Crystal; Symmetry; Case; Theory; Remark; Surface formation energy [J m⁻²]
Cr3Nb9S16; P2_1; (011)-oriented surface; DFT-r2SCAN; -; 1.10
La2Sn2O7; Fd-3m; (331) surface; DFT-r2SCAN; may be polar; 1.45
AsLa3Se3; R3c; (10-10)-oriented surface; DFT-r2SCAN; -; 0.78
Cs4N8Ta3V; P-4; (101)-oriented surface; DFT-r2SCAN; -; 1.26
HfS5Y2; Pnma; (103)-oriented surface; DFT-r2SCAN; -; 0.70
Y4Ag2Sb; I-42d; (100) surface; r2SCAN+rVV10; -; 1.16
CoGaS3; P321; (0001)-oriented surface, without spin polarization; r2SCAN+rVV10; -; 0.12
KLa2Te3; P63/mmc; (10-11) surface; r2SCAN+rVV10; -; 0.62
Na3OSb; P2_1; (101)-oriented surface; r2SCAN+rVV10; -; 0.55
Sc2Hf3MoN6; C2/m; (131) surface; DFT-r2SCAN; -; 1.56
LiN4Ta2Ti; P-3m1; (0001)-oriented surface; DFT-r2SCAN; -; 1.02
AlN5Nb4; P6_3/mmc; (20-21)-oriented surface; DFT-r2SCAN; -; 2.71